[r²SCAN+rVV10] antipolar o-Hf0.5Zr0.5O2 (Pbca) with 3.12% Mg cation substitution compensated by 1.56% vacancies on the O sublattice, unstressed, disorder represented by a single Zr16Hf15MgO63 quasirandom cell: ECN(O) = 3.4, mean bond length of oxygen atoms = 2.136 angstrom
[r²SCAN+rVV10] ZrO2 in the monoclinic P21/c phase with cation-site fractions of 6.25% Al and 6.25% Gd and a compensating O-site vacancy fraction of 3.12%, unstressed, disorder represented by a single Zr28Al2Gd2O62 quasirandom cell: ECN(O) = 3.3, mean bond length of oxygen atoms = 2.121 angstrom
[r²SCAN+rVV10] lanthanum and tantalum co-doped HfO2, monoclinic P21/c polymorph, 6.25% and 6.25% of cation sites respectively, film constrained in plane to the (001) net of the polar phase, biaxially strained by 0%, own lowest-energy orientation, alloy modeled by one Hf28La2Ta2O64 SQS: ECN(O) = 3.3, mean bond length of oxygen atoms = 2.127 angstrom
[r²SCAN+rVV10] Ti-substituted Hf0.5Zr0.5O2 with the tetragonal P42/nmc structure and an Ti cation fraction of 6.25%, film constrained in plane to the (111) net of the polar phase, biaxially strained by -2%, own lowest-energy orientation, alloy modeled by one Hf15Zr15Ti2O64 SQS (remark: the tetragonal cell is distorted, and is tetragonal only on average): ECN(O) = 3.2, mean bond length of oxygen atoms = 2.113 angstrom
[r²SCAN+rVV10] zinc blende ZnO co-doped with 4.17% Li and 4.17% Ga on the cation sites, unstressed, disorder represented by a single Zn44Li2Ga2O48 quasirandom cell: ECN(O) = 4.0, mean bond length of oxygen atoms = 1.958 angstrom
[r²SCAN+rVV10] layered hexagonal Ga0.75Sc0.25N (held flat) where O fills 12.5% of the anion sites and compensating vacancies fill 4.17% of the cation sites, unstressed, disorder represented by a single Ga34Sc12N42O6 quasirandom cell: ECN(O) = 3.4, mean bond length of oxygen atoms = 2.013 angstrom
[r²SCAN+rVV10] antipolar orthorhombic (Pbca) Hf0.5Zr0.5O2 with Ce on 6.25% of the cation sites, clamped to the polar phase's (001) plane at +1% biaxial strain, in its own lowest orientation, one quasi-random Hf15Zr15Ce2O64 cell: ECN(O) = 3.4, mean bond length of oxygen atoms = 2.154 angstrom
[r²SCAN+rVV10] Ti-substituted Pca2₁ Hf0.5Zr0.5O2, 12.5% of cation sites, unstressed, disorder represented by a single Hf14Zr14Ti4O64 quasirandom cell: ECN(O) = 3.3, mean bond length of oxygen atoms = 2.114 angstrom
[r²SCAN+rVV10] antipolar o-Hf0.5Zr0.5O2 (Pbca) with 6.25% Al cation substitution compensated by 1.56% vacancies on the O sublattice, film constrained in plane to the (111) net of the polar phase, biaxially strained by -1%, own lowest-energy orientation, alloy modeled by one Hf15Zr15Al2O63 SQS: ECN(O) = 3.4, mean bond length of oxygen atoms = 2.113 angstrom
[r²SCAN+rVV10] non-polar orthorhombic (Pbcn) HfO2 with Al on 12.5% of the cation sites, Ge on 6.25% of the cation sites and compensating vacancies on 3.12% of the O sites, stress-free, one quasi-random Hf26Al4Ge2O62 cell: ECN(O) = 2.8, mean bond length of oxygen atoms = 2.025 angstrom
[r²SCAN+rVV10] tetragonal (P42/nmc) Hf0.5Zr0.5O2 with Pb on 3.12% of the cation sites and compensating vacancies on 1.56% of the O sites, stress-free, one quasi-random Zr16Hf15PbO63 cell: ECN(O) = 3.3, mean bond length of oxygen atoms = 2.142 angstrom
[r²SCAN+rVV10] tetragonal (P42/nmc) Hf0.5Zr0.5O2 with Be on 3.12% of the cation sites and compensating vacancies on 1.56% of the O sites, clamped to the polar phase's (111) plane at 0% biaxial strain, in its own lowest orientation, one quasi-random Zr16Hf15BeO63 cell (remark: the tetragonal cell is distorted, and is tetragonal only on average): ECN(O) = 3.2, mean bond length of oxygen atoms = 2.116 angstrom
[r²SCAN+rVV10] polar orthorhombic Hf0.5Zr0.5O2 (space group 29) with cation-site Gd at 18.8% and compensating O vacancies on 4.69% of the O sublattice, unstressed, disorder represented by a single Hf13Zr13Gd6O61 quasirandom cell (remark: the polar phase is strongly distorted; a more distorted form of the stress-free polar phase is lower): ECN(O) = 3.3, mean bond length of oxygen atoms = 2.151 angstrom
[r²SCAN+rVV10] Sn-doped m-Hf0.5Zr0.5O2 (P21/c), 18.8 cat% Sn, unstressed, disorder represented by a single Hf13Zr13Sn6O64 quasirandom cell: ECN(O) = 3.3, mean bond length of oxygen atoms = 2.125 angstrom
[r²SCAN+rVV10] polar orthorhombic Hf0.5Zr0.5O2 (space group 29) with cation-site Y at 18.8% and compensating O vacancies on 4.69% of the O sublattice, unstressed, disorder represented by a single Hf13Zr13Y6O61 quasirandom cell (remark: the polar phase is strongly distorted; a more distorted form of the stress-free polar phase is lower): ECN(O) = 3.4, mean bond length of oxygen atoms = 2.151 angstrom
[r²SCAN+rVV10] (Gd, Ce)-codoped ZrO2 in the antipolar Pbca structure (6.25% and 3.12% cation substitution, respectively, with compensating vacancies at 1.56% of O sites), unstressed, disorder represented by a single Zr29Gd2CeO63 quasirandom cell: ECN(O) = 3.4, mean bond length of oxygen atoms = 2.154 angstrom